Computed values

With DFT-r2SCAN, we obtain for Lu2Cu2Ag (P4/mbm) a calculated band gap of 0.00 eV.

Calculations on Mg(ClO<sub>4</sub>)<sub>2</sub> (P2<sub>1</sub>/c) with DFT-HSE06 yield a calculated band gap of 7.96 eV.

With r2SCANh, we obtain for TlAg<sub>7</sub>B<sub>24</sub>O<sub>40</sub> (P1) a calculated band gap of 3.22 eV.

Calculations on LaAlTeO<sub>6</sub> (P-31c) with DFT-HSE06 yield a calculated band gap of 5.78 eV.